Li8Se3S (Pm-3m, #221) | DFT (PBE) | theoretical band gap Eg: 2.97 eV
ZrMoP (P-62m) | DFT (PBE) | theoretical band gap Eg: 0.00 eV